Simulation summary

Q: What does DFT (LDA) give for a substitutional tin impurity at the indium site (Sn(In)) (next to 4 As) in In2AsSb (P-4m2, tetragonal) (x_Sn = 12.5%)?
A: The a is 4.463 Å, the unit cell dimension c is 12.46 Å, the avg. dopant–NN distance (4 neighbors) is 2.668 Å and the change in average atomic volume is 1.608 %.

Q: What does DFT-PBE give for a substitutional zinc impurity at the gallium site (Zn(Ga)) in alpha-gallia (R-3c, rhombohedral) (1 out of 16)?
A: The a is 5.070 Å, the unit cell dimension c is 13.65 Å, the avg. dopant–NN distance (6 neighbors) is 2.098 Å and the change in average atomic volume is 0.535 %.

Q: What does r2SCAN+D3(BJ) give for a substitutional phosphorus impurity at the sulfur site (P(S)) in 1T-tantalum(IV) sulfide (1 out of 18)?
A: The a is 3.371 Å, the unit cell dimension c is 5.895 Å, the avg. dopant–NN distance (3 neighbors) is 2.443 Å and the change in average atomic volume is -0.058 %.

Task: estimate the DFT-PBEsol result for a substitutional aluminum impurity at the germanium site (Al(Ge)) (site 3 of 11) in Ge11Si (P1, triclinic) (1 out of 22).
Answer: a 4.012 Å, unit cell dimension b 6.910 Å, unit cell dimension c 10.63 Å, avg. dopant–NN distance (4 neighbors) 2.458 Å and change in average atomic volume 0.363 %

Q: What does DFT-PBE give for a substitutional chlorine impurity at the selenium site (Cl(Se)) (site 1 of 2) in Ge4SSe2Te (R3m, rhombohedral) (1 out of 8)?
A: The a is 4.003 Å, the unit cell dimension c is 41.65 Å, the avg. dopant–NN distance (3 neighbors) is 2.829 Å and the change in average atomic volume is 0.879 %.

Q: What does DFT-PBEsol give for Zn2PdPt (Pmmm, orthorhombic)?
A: The a is 2.847 Å, the unit cell dimension b is 3.416 Å, the unit cell dimension c is 5.699 Å, the D_calc is 12.95 g/cc, the average nearest-neighbor distance is 2.640 Å and the avg. distance from Zn to its 12 NNs is 2.710 Å.

Task: estimate the PBE+D3(BJ) result for Ga4Te2SeS (P3m1, trigonal).
Answer: a 3.899 Å and unit cell dimension c 16.14 Å

Task: estimate the DFT-PBE result for a substitutional sulfur impurity at the nitrogen site (S(N)) (site 2 of 4) in Al3YN4 (P3m1, trigonal) (1 out of 16).
Answer: a 3.322 Å, unit cell dimension c 10.78 Å, avg. dopant–NN distance (4 neighbors) 2.288 Å and change in average atomic volume 4.164 %